r2SCAN on r2SCAN+rVV10 geometries run on Mo(110) surface with a 1/2 ML (2×1) oxygen overlayer in threefold sites, surface Mo atom (bonded to O and 10 Mo, and to N of the adsorbate; 0.9 Å below the adsorbate-free surface's top heavy atom) beside reacted Ta(NMe2)5 (split into C8H24N4Ta (on Mo and O) and C2H6N (on Mo)), coverage 0.89 per nm² (remark: other products may be lower) finished: ground-state Bader charge of Mo = 0.57 e, Bader charge on Mo in the core-hole state, including the charge of the hole = 0.14 e